Calculated properties

A (1 0 0)-oriented surface of monoclinic CoSc5 (C2/m, #12) (film 5.1 angstroms in thickness) was studied in HSEsol, where its WF equals 3.5 eV.
A (1 0 0)-oriented surface of tetragonal PdYBC (P4/nmm, #129) (film 7.4 angstroms in thickness) was studied in HSE (remark: doubtful), where its WF equals 3.2 eV.